When LaSc3InN5 (Imm2) is calculated with r2SCAN meta-GGA, the mean atomic volume is 13.2 Å3/atom.
When SrNi₂As₂ (strontium nickel arsenide) (No. 164) is calculated with r2SCAN+SOC, the near-Fermi-level density of states (DOS, window half-width ≈ 0.2 eV) is 0.584 states/eV per atom.